ScZr$_{2}$P$_{3}$ (P$\bar{3}$m1) was studied in r2SCAN meta-GGA, where its shear modulus G equals 81 GPa and its elastic modulus equals 200 GPa.